DFT-PBEsol run on AlHgCsF₆ (space group P312) finished: formation energy per atom = -2.7 eV per atom
DFT (r2SCAN) run on Al₂PtPdY₄ (space group Pmm2) finished: formation energy per atom = -0.8 eV per atom
DFT-PBEsol run on Mn3N (space group P6322) finished: atomic volume = 9 Å³/atom
DFT (LDA) run on SrBaH₂Br₄ (space group P1), P1 order with 67% unlike pairs (remark: doubtful) finished: CBM effective mass = 0.78 m₀
DFT (LDA) run on TaPbNO₂ (space group P4/mmm) finished: bulk elastic modulus = 228 GPa
SevenNet-l3i5 (machine-learned potential) run on Ba2AlO4 (space group I4/mmm) finished: bulk elastic modulus = 83 GPa
DFT (r2SCAN) run on GaAuLaCa (space group P4̄3m) (remark: doubtful) finished: total energy with respect to the F4̄3m-ordered phase = 32.37 meV per atom
PET-OMAD-S (machine-learned potential) run on Sb3S4 (space group P63/m) finished: GH = 16.45 GPa, E_VRH = 43.05 GPa, elastic stiffness c11 = 54.97 GPa, elastic stiffness c12 = 20.25 GPa, elastic stiffness c13 = 33.70 GPa, elastic stiffness c33 = 54.42 GPa
DFT (LDA) run on ZnHg₃S₂Te₂ (space group P3m1), -1.2% biaxial strain in the (0001) plane finished: theoretical electronic band gap = 0.0 eV
DFT (r2SCAN) run on Ni₆NbGe₆ (space group P6/mmm) finished: elastic stiffness c33 = 395.8 GPa, elastic stiffness c44 = 78.81 GPa, VRH Poisson's ratio = 0.296, longitudinal acoustic velocity (polycrystalline average) = 5.750 km/s, aggregate shear-wave velocity VS = 3.094 km/s, ΘD (elastic) = 437.8 K
PET-OMat-S (machine-learned potential) run on Al2B4As3PSb2 (space group Cm), +3% uniaxial strain along [010], other dimensions held finished: energy relative to the unstrained structure = 8.136 meV per atom, stress along the uniaxial loading direction (positive for tension) = 4.684 GPa
MVS run on CsRbPtH4 (space group I-4m2), +1% uniaxial strain along [100] finished: theoretical electronic band gap = 3.0 eV
DFT-PBEsol run on Al₃Ir₄Fe (space group P4/mmm) finished: aggregate shear-wave velocity VS = 2.873 km/s, ΘD (elastic) = 403.0 K
r²SCAN+rVV10 run on Ge4Sb2S7 (space group R-3m) finished: calculated density = 4.553 g/cc, nearest-neighbor distance averaged over all atoms = 2.670 Å, length of lattice vector a = 3.833 Å, cell length c = 65.22 Å, mean distance between the S site and its first-shell neighbors = 2.717 Å
DFT-PBEsol run on Al₂NiAg₂Ru₃ (space group P4/mmm), on the lattice of Ru3Ir2NiAl2 finished: net spin moment = 0.2 μB/atom
SevenNet-0 (machine-learned potential) run on SnSO₃ (space group P2₁/m) finished: lowest optical phonon frequency at Γ (imaginary shown as negative) = 54.68 1/cm
HISS run on C₉H₁₁ClN₂O (space group P1̄), at 2 GPa (remark: doubtful) finished: hole eff. mass (directional harmonic avg.) = 1.488 m₀
r²SCAN+D3(BJ)-ATM+SOC run on Ir₃Se₂Te₄ (space group C2/m), +1.5% uniaxial strain along [100] finished: DOS within ~0.2 eV of EF = 0.180 states/eV per atom
hybrid DFT (HSE06) run on Sn₂Cd₃Se₂Te₃ (space group C2/m), -0.75% biaxial strain in the (001) plane finished: DOS within ~0.2 eV of EF = 0.043 states/eV per atom, energy relative to the unstrained structure = 0.753 meV per atom, average in-plane stress (tensile positive) = -0.585 GPa
rMS-RPBEl run on Ga₂Ir₂Ca (space group P4/mbm) finished: atomic volume = 16 Å³/atom
hybrid DFT (HSE06) run on In₂AsP (space group P4/mmm), +0.75% shear strain between [001] and [110] finished: DOS within ~0.2 eV of EF = 0.428 states/eV per atom
GAM run on Ga₄N₂PAs (space group P3m1), P3m1 order with 30% unlike pairs (remark: doubtful: it includes the strain energy of another functional's geometry) finished: formation energy per atom = 0.0 eV per atom
N12 run on CmPt₂ (space group Fd3̄m), at 3 GPa finished: atomic volume = 18 Å³/atom
hybrid DFT (HSE06) run on KClF₆ (space group R3̄m), +0.8% biaxial strain in the (11-20) plane (remark: doubtful: two programs disagree under PBEsol) finished: CBM effective mass = 1.77 m₀
DFT-PBEsol run on IrBaF₆ (space group R3̄m), +3% uniaxial strain along [11-20] finished: net spin moment = 0.1 μB/atom
HSE06+D3(BJ) run on LiO₂Cl (space group Cmcm) finished: theoretical lowest direct band-gap energy E_dir = 5.272 eV
PET-OMat-S (machine-learned potential) run on BaN₆ (space group P2₁/m) finished: formation energy per atom = -0.3 eV per atom; vs lab value: formation enthalpy = -0.0326 eV/atom
DFT (LDA) run on Y4Sb3Bi (space group P2/c) (remark: doubtful: it includes the strain energy of another functional's geometry) finished: formation energy per atom = -1.2 eV per atom
DFT (r2SCAN) run on MoCrW₂ (space group P4/mmm) finished: atomic volume = 15 Å³/atom
SCAN+rVV10 run on PdNiFe₂ (space group P4/mmm) finished: DOS within ~0.2 eV of EF = 0.592 states/eV per atom, spin polarisation of the electronic states near the Fermi level = -53.37 %, highest spin magnetic moment among all atomic sites = 3.039 Bohr magnetons
vdW-DF2 run on Mo₃Se₂Te₄ (space group P6̄m2) finished: theoretical electronic band gap = 0.4 eV
DFT (r2SCAN) run on UHg2 (space group P6/mmm), +1.2% biaxial strain in the (0001) plane finished: net spin moment = 1.1 μB/atom